{"compound": "CH₃CHCHC(CH₃)O(ads) on Mo(110)", "method": "RPBE//rev-vdW-DF2", "remark": "the same calculation in rev-vdW-DF2 missed its lab check on binding energies", "harmonic ΔG_ads at 200 °C, 10 Pa [eV]": 0.16, "harmonic ΔG_ads at 300 °C, 10 Pa [eV]": 0.48, "harmonic ΔG_ads at 400 °C, 10 Pa [eV]": 0.79}